Q: What does DFT (PBE) give for cubic In₄SbP₃ in P4̄3m?
A: The calculated Vickers hardness (empirical relation) is 3.977 GPa, the v_L (polycrystal) is 4.259 km/s, the transverse wave speed c_T in a polycrystalline solid is 2.346 km/s and the Debye temperature from elastic constants is 252.7 K.